Simulation summary

orthorhombic Y₂Ba₂S₅ (space group Ima2, no. 46) was studied in BLYP, where its CBM effective mass equals 0.46 m_0.

monoclinic BZO (space group P2₁/m, no. 11) (with the lattice vectors of BaTiO₃) was studied in GGA-PBEsol, where its CBM effective mass equals 0.58 m_0.

dry ice (carbon dioxide) (P = 1 GPa) was studied in LDA (remark: doubtful: the pseudopotential, basis or grid may have caused an error), where its CBM effective mass equals 4.95 m_0.

Within GGA-PBEsol, monoclinic Bi₃SbS₃ (space group P2₁/m, no. 11) (biaxially strained by +2% in the (100) plane) is found to have a CBM effective mass of 0.11 m_0.

half-Heusler CoTiAs was studied in LDA, where its CBM effective mass equals 0.99 m_0.

triclinic C₁₈H₁₂P₄ (space group P-1, no. 2) (P = 2 GPa) was studied in LDA, where its CBM effective mass equals 0.67 m_0.

Within GGA-PBEsol, rhombohedral Sn₂Pb₂MgTe₅ (space group R3m, no. 160) (remark: doubtful: the gap is so narrow that the bands may be inverted) is found to have a CBM effective mass of 0.13 m_0.

trigonal Ta₂SrPb₃O₉ (space group P-3m1, no. 164) was studied in TPSS (remark: doubtful), where its CBM effective mass equals 0.51 m_0.

Within r²SCAN, tetragonal Ca₂OS (space group I-42d, no. 122) is found to have a CBM effective mass of 0.37 m_0.

monoclinic CoCs₂SeSF (space group Cm, no. 8) was studied in r²SCAN (remark: doubtful), where its CBM effective mass equals 0.92 m_0.

monoclinic GaMgSiN₃ (space group Cc, no. 9) was studied in GGA-PBEsol, where its CBM effective mass equals 0.30 m_0.

orthorhombic PN₂F₅ (space group Immm, no. 71) was studied in TASK (remark: doubtful), where its CBM effective mass equals 4.75 m_0.

In2Ga5P7 (space group R3m) was studied in r²SCAN, where its CBM effective mass equals 0.19 m_0.

Within HSE, orthorhombic TaLaN₂O (space group Fmmm, no. 69) (biaxially strained by +1.5% in the (001) plane) (remark: doubtful) is found to have a CBM effective mass of 0.36 m_0.

Within vdW-DF, tetragonal SiSn (space group I-4, no. 82) is found to have a CBM effective mass of 0.13 m_0.

Within r²SCAN, Ca3N2 (space group P63/mmc) is found to have a CBM effective mass of 0.30 m_0.

Within LDA, rhombohedral COSe (space group R3m, no. 160) (biaxially strained by +4.5% in the (10-10) plane) is found to have a CBM effective mass of 1.25 m_0.

Within GFN1-xTB (tight binding), trigonal GeSi₅ (space group P-3m1, no. 164) (uniaxial strain ∥ [0001]: +1%) is found to have a CBM effective mass of 0.34 m_0.

Within r2SCAN+D3(BJ), monoclinic C₁₀H₆In₂F₄N₄ (space group C2/m, no. 12) is found to have a CBM effective mass of 1.38 m_0.

delafossite ScCuO2 (space group R-3m) (+4.5% biaxial strain in the (0001) plane) was studied in HSE, where its CBM effective mass equals 0.72 m_0.

Within r²SCAN, SrAg2GeS3Se (space group P21) is found to have a CBM effective mass of 0.25 m_0.

cubic AgSr₂Sb (space group Fm-3m, no. 225) was studied in LMBJ (remark: doubtful: the gap is so narrow that the bands may be inverted), where its CBM effective mass equals 0.18 m_0.

triclinic C₁₈H₂₄N₂O₄ (space group P-1, no. 2) was studied in r2SCAN+D3(BJ) (remark: doubtful), where its CBM effective mass equals 3.26 m_0.

Within r²SCAN, monoclinic B₄SbAsP₂ (space group Pm, no. 6) ([010]–[001] shear strain: +4.5%) is found to have a CBM effective mass of 0.31 m_0.

Within LAK, Mg2Pb3S3Se2 (space group Imm2) (+2% biaxial strain in the (001) plane) is found to have a CBM effective mass of 0.31 m_0.

Within GGA-PBEsol, beta-cristobalite silicon dioxide (space group I-42d, no. 122) is found to have a CBM effective mass of 0.54 m_0. When SiO2 (amorphous) is measured, the electron mass is 0.5 m_e (film, tunnelling effective mass, thermally grown thin oxide, Fowler-Nordheim tunnelling).

Within rVV10, triclinic C₆H₈O₄ (space group P1, no. 1) (P = 4 GPa) (remark: doubtful) is found to have a CBM effective mass of 2.41 m_0.

monoclinic HgCd₂Mg₂Te₅ (space group Cm, no. 8) (biaxially strained by +2% in the (001) plane) was studied in LDA, where its CBM effective mass equals 0.08 m_0.

Within r²SCAN, Ba2ScBiHf2O9 (space group Cmmm) is found to have a CBM effective mass of 0.66 m_0.

Within r²SCAN, KBi2NbSe6 (space group C2/m) is found to have a CBM effective mass of 0.69 m_0.

Within rVV10, triclinic C₆H₁₁NSe₅ (space group P1, no. 1) (P = 4 GPa) is found to have a CBM effective mass of 1.07 m_0.

rhombohedral C₃H₁₂AlN (space group R3m, no. 160) (P = 2 GPa) was studied in MGGAC (remark: doubtful), where its CBM effective mass equals 1.60 m_0.